Q: What does r²SCAN give for Ba₃MgSn₂ (space group No. 72)?
A: The mean Ba Bader volume is 34.8 Å³, the mean Mg Bader volume is 10.5 Å³ and the mean Sn Bader volume is 64.0 Å³.

Task: estimate the r²SCAN+rVV10 result for C₁₃H₂₂N₂O₂ (space group No. 2).
Answer: mean C Bader volume 7.6 Å³, mean H Bader volume 6.3 Å³, mean O Bader volume 17.3 Å³ and mean N Bader volume 13.6 Å³

Task: estimate the r²SCAN result for Li₆CdTl₅ (space group No. 71).
Answer: mean Li Bader volume 3.8 Å³, mean Cd Bader volume 32.0 Å³ and mean Tl Bader volume 36.9 Å³

Task: estimate the r²SCAN result for CaY₃Ga₂ (space group No. 26).
Answer: mean Ca Bader volume 15.8 Å³, mean Y Bader volume 20.1 Å³ and mean Ga Bader volume 40.1 Å³

Task: estimate the r²SCAN result for NaLuP2S6 (space group P-1).
Answer: mean Na Bader volume 10.2 Å³, mean Lu Bader volume 14.2 Å³, mean P Bader volume 10.6 Å³ and mean S Bader volume 29.5 Å³

Q: What does r²SCAN give for La₄Ag₃Zn₂ (space group No. 164)?
A: The mean La Bader volume is 24.9 Å³, the mean Ag Bader volume is 26.7 Å³ and the mean Zn Bader volume is 25.1 Å³.

Q: What does r²SCAN give for Co₄GeB (space group No. 62)?
A: The mean Co Bader volume is 10.3 Å³, the mean Ge Bader volume is 13.1 Å³ and the mean B Bader volume is 7.4 Å³.

Q: What does r²SCAN give for Ti2Rh5Pt (space group Pbam)?
A: The mean Ti Bader volume is 8.8 Å³, the mean Rh Bader volume is 15.5 Å³ and the mean Pt Bader volume is 17.8 Å³.